| Crystal | Case | Theory | Remark | Smallest-magnitude principal value of the ⁶⁹Ga hyperfine tensor [MHz] | ⁶⁹Ga principal hyperfine coupling constant (second largest in magnitude) [MHz] | Gallium-69 hyperfine parameter along the principal axis of strongest coupling [MHz] |
|---|---|---|---|---|---|---|
| alpha-GaN | Fe_i, charge +3, spin 5/2, about C3v symmetry, nucleus: Ga with 4 N at 1.93 to 2.02 Å, 4.21 Å from the atom with the most spin, mean of 3 alike | DFT-HSE06 | the isotropic part lacks core polarization | -0.04 | 0.12 | 2.25 |
| monoclinic Ga2O3 | V_Ga, charge +1, spin 1, on the Ga site with 4 O at a mean 1.84 Å, about C1 symmetry, nucleus: Ga with 4 O at 1.80 to 1.99 Å, 6.39 Å from the atom with the most spin | DFT-HSE06 | a lower, rearranged state exists; the state is in doubt; the isotropic part lacks core polarization | -12.6 | -13.9 | -15.3 |